Simulation summary

We ran r2SCAN+U on spinel MnRh2O4 and found that its shear modulus is 51 GPa and its Young's modulus is 139 GPa. When Po3Se4 [C2/c] is calculated with r2SCAN+rVV10, the shear modulus is 14 GPa and the Young's modulus is 36 GPa. We ran r2SCAN on InS [C2/m] and found that its shear modulus is 17 GPa and its Young's modulus is 42 GPa. We ran r2SCAN on Rb4Pt3S5 [P6_3/mcm] and found that its shear modulus is 11 GPa and its Young's modulus is 29 GPa. When Li4Ag2Te3 [P-3m1] is calculated with r2SCAN+D4, the shear modulus is 14 GPa and the Young's modulus is 38 GPa. When GeSi11C12 [Pm] is calculated with r2SCAN, the shear modulus is 197 GPa and the Young's modulus is 458 GPa. When Tl5SrTiVS8 [P21212] is calculated with r2SCAN+rVV10, the shear modulus is 9 GPa and the Young's modulus is 25 GPa. When LiCuAl7O14H5 [R3m] is calculated with r2SCAN, the shear modulus is 84 GPa and the Young's modulus is 217 GPa.